Q: What does SevenNet-0 (machine-learned potential) give for orthorhombic MgAg₃ [Pmmm, #47]?
A: The G_VRH is 19.95 GPa, the Young's modulus E in the Hill approximation is 55.15 GPa, the VRH Poisson's ratio is 0.383, the speed of sound (longitudinal, polycrystalline) is 3.637 km s⁻¹, the transverse acoustic velocity vT in polycrystalline form is 1.586 km s⁻¹ and the θD from the mean sound velocity is 202.7 K.